Computed values

| compound | symmetry | case | theory | result |
|---|---|---|---|---|
| rhombohedral RuCo2AgAl4 | R-3m | Ni_Co center, 1 out of 8 | DFT (PBEsol) | electronic density of states near the Fermi level (within about 0.4 eV) 0.508 states/eV per atom; spin polarisation near the Fermi level -7.72 %; total spin moment m_s of the cell 2.798 μ_B; maximum local spin moment 0.436 μ_B |
| tetragonal Ti2TaAl5 | P4/mmm | Nb_Ta center, 1 out of 4 | DFT (PBE) | electronic density of states near the Fermi level (within about 0.4 eV) 0.502 states/eV per atom |